scalar-relativistic r2SCAN run on scandium–hafnium neutral-atom pair in isolation, lowest electronic state found, head-on collision, vs. center-of-mass energy (remark: not checked against measurements) finished: classical turning point at 300 eV = 0.835 Å, classical turning point at 1000 eV = 0.610 Å, classical turning point at 3000 eV = 0.436 Å
rev-vdW-DF2 run on the reaction CH3* → CH2* + H* on Al/Ir-terminated IrAl(110) (remark: not checked against measurements) finished: reaction energy for separately adsorbed reactants and products = -0.05 eV
BEEF-vdW on rescaled rev-vdW-DF2 geometries run on N substituting for one Ni atom at a depth of 4.2 Å in Al/Ni-terminated NiAl(110), relaxed N position: off-site (remark: the same calculation in rev-vdW-DF2 missed its lab check on pure metals) finished: substitution energy of N for Ni (N referenced to gas-phase NH3 minus 3/2 H2, Ni to ferromagnetic bulk Ni) = 2.46 eV
LAK ΔSCF on r2SCAN geometries run on amorphous In-Ga-Zn oxide (In:Ga:Zn = 2:1:2), metal with a share of the trapped electrons at interstitial H (charge -1; with two electrons trapped on metals) (remark: not checked against measurements; a learned potential made the glass; without the cell's charged background, about 0.2 eV higher per unit of positive charge; some sites may ionize in a larger cell; most sites include a lasting rearrangement of the glass; most sites are probably less stable than at charge +1) finished: average Zn 2p binding energy shift for 9 sites occupied by Zn, with respect to the Zn average in the defect-free film = -0.14 eV, Zn 2p BE shift vs. the defect-free film's Zn mean (lowest of 9 Zn sites) = -0.86 eV, Zn 2p core-level binding energy shift relative to the Zn average in the defect-free film (maximum over 9 sites where the atom is Zn) = 0.24 eV
HSE06+D3(BJ) run on an O dangling bond (backed by one Si) near the interface of amorphous SiO2 on monolayer MoS2, 0.5 Å into the amorphous SiO2 from interface 1 (remark: one site in one model) finished: M_tot (spin) for charge state 0 = 1 μ_B, d_min of the O atom (bond to Si, q = 0) = 1.613 Å, partial charge of the oxygen atom from intrinsic atomic orbitals, charge state 0 = -0.82 e, maximum Hirshfeld spin moment on a single atom (O), charge state 0 = 0.37 μ_B
HSE06 on r2SCAN geometries run on a-In-Ga-O (cation ratio In:Ga = 1:2), O atom (bonded to 1 In and 2 Ga; 3.48 Å from the defect) at an O vacancy (charge 0; the missing O was bonded to 1 In and 3 Ga; nearest metals In at 1.8 Å, Ga at 1.9 Å, Ga at 2.3 Å, Ga at 2.3 Å and Ga at 3.2 Å) (remark: such values missed their lab check; a learned potential made the glass) finished: ¹⁷O quadrupolar coupling constant C_Q = 4.77 MHz
LAK with a full core hole on r2SCAN geometries run on a-InGaZnO4 model prepared by cooling at 3 K/ps, O atom (neighbours Zn at 1.94 Å (which has 4 O), In at 2.07 Å (6 O), In at 2.10 Å (6 O)), melt-quench model no. 3, without defects, 1 eV smearing, energy calibration from the experimental ZnO peak position (remark: such values missed their lab check; a learned potential made the glass) finished: O K-edge XANES onset energy at σ = 0.25 Mb = 531.43 eV, centroid energy of the O K-edge absorption spectrum between 528 and 548 eV = 538.19 eV, photon energy of the 1st of 5 absorption maxima at the oxygen K edge = 533.2 eV, O K-edge XAS peak position (peak 2 of 5) = 537.3 eV, O K-edge absorption peak energy (3rd of 5 peaks) = 539.8 eV, energy position of peak 4 of 5 in the O K-edge X-ray absorption near-edge structure = 544.5 eV
ωB97M-V/SMD//B3LYP-D4 with no outer waters run on [Ga(C2O4)(H2O)4]⁺(aq), octahedral, singlet, ligand bound by 2 carboxyl O; ligand, in any protonation state: oxalate finished: lowest gallium–carboxyl oxygen Wiberg bond order = 0.45, max WBI(Ga–O_carboxyl) = 0.46, min. Ga–O(aqua) Wiberg bond order (WBO) = 0.37, largest Ga–O(water) Wiberg bond index = 0.39